DFT results

At the MACE-MPA-0 (machine-learned potential) level, Ta₂AsP (No. 44) (uniaxial strain ∥ [010]: +4.5%) shows a total energy per atom referenced to zero strain of 27.10 meV atom⁻¹ and a stress along the uniaxial loading direction (positive for tension) of 11.89 GPa.
At the DFT-PBE level, Ti₂Si₃C₅ (No. 160) (using the Zr₂Si₃C₅ cell parameters) (remark: without LO-TO splitting) shows a highest Γ-point phonon frequency of 711 cm-1.
According to PET-OMat-S (machine-learned potential), MoReTe₄ (No. 187) (remark: doubtful: it includes the strain energy of another functional's geometry) has a formation energy from the elements of -0.05 eV per atom.
According to DFT (LDA), Sr₂ZrNbO₆ (No. 123) has a DOS within ~0.2 eV of E_F of 0.200 states/eV per atom.
According to vdW-DF-cx, K2Au4CdS4 (Ibam) has a formation energy from the elements of -0.60 eV per atom.
At the TPSS level, IrCoSi₂ (No. 123) shows a computed band gap of 0.00 eV.
At the DFT-PBE level, CsCu₃S₂ (No. 164) shows a static relative permittivity of 7.0.
At the DFT (LDA) level, SnPbSi₃Ge₅ (No. 1) shows a formation energy from the elements of 0.08 eV per atom.
At the DFT-PBEsol level, HfTiSe₄ (No. 7) shows a bulk modulus B of 64 GPa.
At the PET-MAD-S 1.6 (machine-learned potential) level, Co₃NiSi₄ (No. 146) shows an atomic volume of 10.6 A^3/atom.
At the revTPSS level, Li₂Au₃Cl₆ (No. 12) (remark: doubtful) shows a DOS within ~0.4 eV of E_F of 0.370 states/eV per atom.
At the DFT-PBEsol level, Mo2RuCuAl8 (Pmm2) shows a DOS within ~0.4 eV of E_F of 0.470 states/eV per atom.